- Hf₂NbS₈Zr (Pm, monoclinic), atomically thin sheet, 1L nanosheet: r2SCAN+D3(BJ) work function 5.5 eV
- Cu3Al2 (R-3m), (10-11) surface, 7.0 Å film: DFT-PBEsol work function 4.3 eV
- Al₂Cu₃Hf₂Ni(112̄0) (P3m1, trigonal), slab thickness = 10.4 Å: DFT-PBEsol work function 4.6 eV
- YSc8 (I4/mmm), (110) surface, 6.9 Å film: MS1 work function 2.8 eV
- Zr3TiN4 (I4/mmm), (100) surface, 6.7 Å film: DFT-PBEsol work function 2.4 eV
- Ga₄Rh₅Ti(110) (P4/mmm, tetragonal), slab thickness = 4.2 Å: hybrid DFT (HSE06) work function 4.5 eV
- AlNb₂Ta(110) (P4/mmm, tetragonal), slab thickness = 9.5 Å: hybrid DFT (HSE06) work function 4.9 eV
- MoNi2, (001) film, about 8 Å thick ({0001} on the underlying hexagonal axes): DFT-PBEsol work function 5.1 eV
- Pd₄W(101̄1) (R3̄m, rhombohedral), slab thickness = 4.8 Å: DFT-PBEsol work function 4.9 eV
- PtAuAgZn (P4mm), (110) surface, 6.1 Å film: optB88-vdW work function 4.9 eV
- AlMnRh₂(110) (Fm3̄m, cubic), slab thickness = 8.4 Å: MVS work function 4.6 eV
- CuSn2 (Pnma), (100) surface, 5.3 Å film: HSEsol (remark: doubtful) work function 4.3 eV
- Al₄Cr₃(100) (I4/mmm, tetragonal), slab thickness = 6.0 Å: DFT-PBEsol (remark: doubtful: the cells may be in different spin or electronic states, so their differences needn't come from the stated change) work function 4.1 eV
- Pd₄Ti(001) (I4/m, tetragonal), slab thickness = 7.7 Å: DFT (LDA) work function 4.8 eV
- AgBrCl, atomically thin sheet: MS-PBEl work function 6.4 eV
- AgBa₄Ge(001) (C2/c, monoclinic), slab thickness = 9.2 Å: DFT (r2SCAN) work function 2.2 eV
- Mg3Au2In (Pmc21), (110) surface, 4.0 Å film: hybrid DFT (HSE06) work function 3.7 eV
- CuRh(001) (I4₁/amd, tetragonal), slab thickness = 11.1 Å: HSE12 work function 4.9 eV
- Bi₂NTi₆(0001) (P3̄m1, trigonal), slab thickness = 4.8 Å: DFT (r2SCAN) work function 4.0 eV
- marcasite-type ruthenium dinitride(100), slab thickness = 6.1 Å: DFT (r2SCAN) work function 4.7 eV
- BaCa₈Sr₄(100) (C2/m, monoclinic), slab thickness = 18.9 Å: HSEsol work function 2.7 eV
- MnPd₂Sn(110) (Fm3̄m, cubic), slab thickness = 4.5 Å: DFT-PBEsol work function 4.4 eV
- Zr2TiAu (P4/mmm), (110) surface, 8.8 Å film: vdW-DF work function 3.3 eV
- TaWC2 (P-6m2), (11-20) surface, 7.4 Å film: DFT-PBEsol work function 4.4 eV